Calculated properties

gas-phase reaction SiCl2(C2H4) → SiCl2 + C2H4
functional: a collision-limit estimate on ωB97M(2)//PBE0-D3(BJ)
remark: not checked against measurements
log10 of an upper bound on the high-pressure rate constant in s⁻¹ (200 °C): 8.1
log10 of an upper bound on the high-pressure rate constant in s⁻¹ (300 °C): 9.9
log10 of an upper bound on the high-pressure rate constant in s⁻¹ (400 °C): 11.1

gas-phase reaction PCl2(hmds) → PCl2 + hmds, hmds: bis(trimethylsilyl)amido
functional: a collision-limit estimate on r2SCAN-D4//PBE0-D3(BJ)
remark: not checked against measurements
log10 of an upper bound on the high-pressure rate constant in s⁻¹ (200 °C): -14.8
log10 of an upper bound on the high-pressure rate constant in s⁻¹ (300 °C): -8.6
log10 of an upper bound on the high-pressure rate constant in s⁻¹ (400 °C): -4.2

the gas-phase reaction Cu(iPr-fmd) → Cu + iPr-fmd, iPr-fmd: N,N'-diisopropylformamidinato
functional: a collision-limit estimate on r2SCAN-D4//PBE0-D3(BJ)
remark: not checked against measurements
log10 of an upper bound on the high-pressure rate constant in s⁻¹ (200 °C): -11.2
log10 of an upper bound on the high-pressure rate constant in s⁻¹ (300 °C): -6.2
log10 of an upper bound on the high-pressure rate constant in s⁻¹ (400 °C): -2.7

gas-phase reaction Sn(NH2)2(NMe2)2 → Sn(NH2)(NMe2)2 + NH2
functional: a collision-limit estimate on r2SCAN-D4//PBE0-D3(BJ)
remark: not checked against measurements
log10 of an upper bound on the high-pressure rate constant in s⁻¹ (200 °C): -9.1
log10 of an upper bound on the high-pressure rate constant in s⁻¹ (300 °C): -4.3
log10 of an upper bound on the high-pressure rate constant in s⁻¹ (400 °C): -0.9

gas-phase reaction Ge(NMe2) → Ge + NMe2
functional: a collision-limit estimate on PBE0-D3(BJ)
remark: not checked against measurements
log10 of an upper bound on the high-pressure rate constant in s⁻¹ (200 °C): -16.5
log10 of an upper bound on the high-pressure rate constant in s⁻¹ (300 °C): -10.7
log10 of an upper bound on the high-pressure rate constant in s⁻¹ (400 °C): -6.7

gas-phase reaction Ga(hfac) → Ga + hfac, hfac: hexafluoroacetylacetonato
functional: a collision-limit estimate on ωB97M(2)//PBE0-D3(BJ)
remark: not checked against measurements
log10 of an upper bound on the high-pressure rate constant in s⁻¹ (200 °C): -32.1
log10 of an upper bound on the high-pressure rate constant in s⁻¹ (300 °C): -23.4
log10 of an upper bound on the high-pressure rate constant in s⁻¹ (400 °C): -17.3

gas-phase reaction Fe(C6H6)(C4H6) → Fe(C4H6) + C6H6, C4H6: butadiene
functional: a collision-limit estimate on r2SCAN-D4//PBE0-D3(BJ)
remark: not checked against measurements
log10 of an upper bound on the high-pressure rate constant in s⁻¹ (200 °C): -4.9
log10 of an upper bound on the high-pressure rate constant in s⁻¹ (300 °C): -0.5
log10 of an upper bound on the high-pressure rate constant in s⁻¹ (400 °C): 2.6

gas-phase reaction Ti(NMe2)(OiPr)3 → Ti(OiPr)3 + NMe2
functional: a collision-limit estimate on ωB97M(2)//PBE0-D3(BJ)
remark: not checked against measurements
log10 of an upper bound on the high-pressure rate constant in s⁻¹ (200 °C): -12.4
log10 of an upper bound on the high-pressure rate constant in s⁻¹ (300 °C): -6.5
log10 of an upper bound on the high-pressure rate constant in s⁻¹ (400 °C): -2.4

the gas-phase reaction [GaH2(NEtMe)]2 → 2 GaH2(NEtMe)
functional: a collision-limit estimate on ωB97M(2)//PBE0-D3(BJ)
remark: not checked against measurements
log10 of an upper bound on the high-pressure rate constant in s⁻¹ (200 °C): -0.5
log10 of an upper bound on the high-pressure rate constant in s⁻¹ (300 °C): 3.2
log10 of an upper bound on the high-pressure rate constant in s⁻¹ (400 °C): 5.8

gas-phase reaction [AlMe2(NMe2)]2 → 2 AlMe2(NMe2)
functional: a collision-limit estimate on PBE0-D3(BJ)
remark: not checked against measurements
log10 of an upper bound on the high-pressure rate constant in s⁻¹ (200 °C): -4.3
log10 of an upper bound on the high-pressure rate constant in s⁻¹ (300 °C): -0.1
log10 of an upper bound on the high-pressure rate constant in s⁻¹ (400 °C): 2.8

gas-phase reaction TaCl(OH)4 → TaCl(OH)3 + OH
functional: a collision-limit estimate on ωB97M(2)//PBE0-D3(BJ)
remark: not checked against measurements
log10 of an upper bound on the high-pressure rate constant in s⁻¹ (200 °C): -32.5
log10 of an upper bound on the high-pressure rate constant in s⁻¹ (300 °C): -23.4
log10 of an upper bound on the high-pressure rate constant in s⁻¹ (400 °C): -17.1

the gas-phase reaction [Hf(vinyl)4]2 → 2 Hf(vinyl)4
functional: a collision-limit estimate on ωB97M(2)//PBE0-D3(BJ)
remark: not checked against measurements
log10 of an upper bound on the high-pressure rate constant in s⁻¹ (200 °C): 12.7

gas-phase reaction NbCl5(OH2) → NbCl5 + H2O
functional: a collision-limit estimate on ωB97M(2)//PBE0-D3(BJ)
remark: not checked against measurements
log10 of an upper bound on the high-pressure rate constant in s⁻¹ (200 °C): 9.4
log10 of an upper bound on the high-pressure rate constant in s⁻¹ (300 °C): 10.6
log10 of an upper bound on the high-pressure rate constant in s⁻¹ (400 °C): 11.4

gas-phase reaction AlMeCl2(OMe2) → AlMeCl2 + Me2O
functional: a collision-limit estimate on ωB97M(2)//PBE0-D3(BJ)
remark: not checked against measurements
log10 of an upper bound on the high-pressure rate constant in s⁻¹ (200 °C): 5.2
log10 of an upper bound on the high-pressure rate constant in s⁻¹ (300 °C): 7.4
log10 of an upper bound on the high-pressure rate constant in s⁻¹ (400 °C): 8.9

the gas-phase reaction SiMe3Et → SiMe2Et + Me
functional: a collision-limit estimate on r2SCAN-D4//PBE0-D3(BJ)
remark: not checked against measurements
log10 of an upper bound on the high-pressure rate constant in s⁻¹ (200 °C): -20.3
log10 of an upper bound on the high-pressure rate constant in s⁻¹ (300 °C): -13.5
log10 of an upper bound on the high-pressure rate constant in s⁻¹ (400 °C): -8.7

gas-phase reaction ZnEtCl → ZnCl + Et
functional: a collision-limit estimate on ωB97M(2)//PBE0-D3(BJ)
remark: not checked against measurements
log10 of an upper bound on the high-pressure rate constant in s⁻¹ (200 °C): -13.7
log10 of an upper bound on the high-pressure rate constant in s⁻¹ (300 °C): -8.0
log10 of an upper bound on the high-pressure rate constant in s⁻¹ (400 °C): -4.1

gas-phase reaction TiCl3 → TiCl2 + Cl
functional: a collision-limit estimate on PBE0-D3(BJ)
remark: not checked against measurements
log10 of an upper bound on the high-pressure rate constant in s⁻¹ (200 °C): -31.0
log10 of an upper bound on the high-pressure rate constant in s⁻¹ (300 °C): -22.7
log10 of an upper bound on the high-pressure rate constant in s⁻¹ (400 °C): -16.8

gas-phase reaction [Zn(SH)2]2 → 2 Zn(SH)2
functional: a collision-limit estimate on ωB97M-V//PBE0-D3(BJ)
remark: not checked against measurements
log10 of an upper bound on the high-pressure rate constant in s⁻¹ (200 °C): 7.9
log10 of an upper bound on the high-pressure rate constant in s⁻¹ (300 °C): 9.8
log10 of an upper bound on the high-pressure rate constant in s⁻¹ (400 °C): 11.1

the gas-phase reaction Si(NHMe)(NMe2)3 → Si(NMe2)3 + NHMe
functional: a collision-limit estimate on ωB97M-V//PBE0-D3(BJ)
remark: not checked against measurements
log10 of an upper bound on the high-pressure rate constant in s⁻¹ (200 °C): -28.8
log10 of an upper bound on the high-pressure rate constant in s⁻¹ (300 °C): -20.3
log10 of an upper bound on the high-pressure rate constant in s⁻¹ (400 °C): -14.3

gas-phase reaction GeH3(iPr) → GeH3 + iPr
functional: a collision-limit estimate on ωB97M-V//PBE0-D3(BJ)
remark: not checked against measurements
log10 of an upper bound on the high-pressure rate constant in s⁻¹ (200 °C): -13.4
log10 of an upper bound on the high-pressure rate constant in s⁻¹ (300 °C): -7.8
log10 of an upper bound on the high-pressure rate constant in s⁻¹ (400 °C): -3.9

gas-phase reaction SiMe3(NHEt) → SiMe3 + NHEt
functional: a collision-limit estimate on PBE0-D3(BJ)
remark: not checked against measurements
log10 of an upper bound on the high-pressure rate constant in s⁻¹ (200 °C): -25.3
log10 of an upper bound on the high-pressure rate constant in s⁻¹ (300 °C): -17.5
log10 of an upper bound on the high-pressure rate constant in s⁻¹ (400 °C): -12.1

the gas-phase reaction Zr(OMe)4(thf) → Zr(OMe)4 + THF, thf: tetrahydrofuran
functional: a collision-limit estimate on PBE0-D3(BJ)
remark: not checked against measurements; at the collision or kT/h limit
log10 of an upper bound on the high-pressure rate constant in s⁻¹ (200 °C): 13.0

gas-phase reaction Co(iPr-amd)3 → Co(iPr-amd)2 + iPr-amd, iPr-amd: N,N'-diisopropylacetamidinato
functional: a collision-limit estimate on ωB97M(2)//PBE0-D3(BJ)
remark: not checked against measurements; the functionals disagree widely; far from the other functionals
log10 of an upper bound on the high-pressure rate constant in s⁻¹ (200 °C): -1.5
log10 of an upper bound on the high-pressure rate constant in s⁻¹ (300 °C): 3.0
log10 of an upper bound on the high-pressure rate constant in s⁻¹ (400 °C): 6.1

gas-phase reaction TaCl3(OH)2 → TaCl3(OH) + OH
functional: a collision-limit estimate on ωB97M(2)//PBE0-D3(BJ)
remark: not checked against measurements
log10 of an upper bound on the high-pressure rate constant in s⁻¹ (200 °C): -30.0
log10 of an upper bound on the high-pressure rate constant in s⁻¹ (300 °C): -21.5
log10 of an upper bound on the high-pressure rate constant in s⁻¹ (400 °C): -15.6

gas-phase reaction SnCl4(NHMe2) → SnCl4 + HNMe2
functional: a collision-limit estimate on PBE0-D3(BJ)
remark: not checked against measurements
log10 of an upper bound on the high-pressure rate constant in s⁻¹ (200 °C): 9.5
log10 of an upper bound on the high-pressure rate constant in s⁻¹ (300 °C): 11.0
log10 of an upper bound on the high-pressure rate constant in s⁻¹ (400 °C): 12.0

gas-phase reaction Zn(nPr)2 → Zn(nPr) + nPr
functional: a collision-limit estimate on ωB97M(2)//PBE0-D3(BJ)
remark: not checked against measurements
log10 of an upper bound on the high-pressure rate constant in s⁻¹ (200 °C): -11.6
log10 of an upper bound on the high-pressure rate constant in s⁻¹ (300 °C): -5.9
log10 of an upper bound on the high-pressure rate constant in s⁻¹ (400 °C): -2.0

gas-phase reaction MnCp(C2H4)(CO)2 → MnCp(C2H4)(CO) + CO
functional: a collision-limit estimate on ωB97M-V//PBE0-D3(BJ)
remark: not checked against measurements; unsure, as CCSD(T) disagrees
log10 of an upper bound on the high-pressure rate constant in s⁻¹ (200 °C): 5.1
log10 of an upper bound on the high-pressure rate constant in s⁻¹ (300 °C): 7.6
log10 of an upper bound on the high-pressure rate constant in s⁻¹ (400 °C): 9.3

gas-phase reaction CrO2Cl2 → CrOCl2 + O
functional: a collision-limit estimate on ωB97M(2)//PBE0-D3(BJ)
remark: not checked against measurements; far from the other functionals
log10 of an upper bound on the high-pressure rate constant in s⁻¹ (200 °C): -37.2
log10 of an upper bound on the high-pressure rate constant in s⁻¹ (300 °C): -27.5
log10 of an upper bound on the high-pressure rate constant in s⁻¹ (400 °C): -20.7

gas-phase reaction Mg(iPr-amd)2 → Mg(iPr-amd) + iPr-amd, iPr-amd: N,N'-diisopropylacetamidinato
functional: a collision-limit estimate on ωB97M(2)//PBE0-D3(BJ)
remark: not checked against measurements
log10 of an upper bound on the high-pressure rate constant in s⁻¹ (200 °C): -27.3
log10 of an upper bound on the high-pressure rate constant in s⁻¹ (300 °C): -18.8
log10 of an upper bound on the high-pressure rate constant in s⁻¹ (400 °C): -12.8

gas-phase reaction BCl3(py) → BCl3 + pyridine, py: pyridine
functional: a collision-limit estimate on r2SCAN-D4//PBE0-D3(BJ)
remark: not checked against measurements
log10 of an upper bound on the high-pressure rate constant in s⁻¹ (200 °C): 6.6
log10 of an upper bound on the high-pressure rate constant in s⁻¹ (300 °C): 8.6
log10 of an upper bound on the high-pressure rate constant in s⁻¹ (400 °C): 10.1

gas-phase reaction VF3 → VF2 + F
functional: a collision-limit estimate on ωB97M(2)//PBE0-D3(BJ)
remark: not checked against measurements
log10 of an upper bound on the high-pressure rate constant in s⁻¹ (200 °C): -39.2
log10 of an upper bound on the high-pressure rate constant in s⁻¹ (300 °C): -29.6
log10 of an upper bound on the high-pressure rate constant in s⁻¹ (400 °C): -22.8

gas-phase reaction Cd(OMe)2 → Cd(OMe) + OMe
functional: a collision-limit estimate on ωB97M-V//PBE0-D3(BJ)
remark: not checked against measurements
log10 of an upper bound on the high-pressure rate constant in s⁻¹ (200 °C): -11.4
log10 of an upper bound on the high-pressure rate constant in s⁻¹ (300 °C): -6.2
log10 of an upper bound on the high-pressure rate constant in s⁻¹ (400 °C): -2.5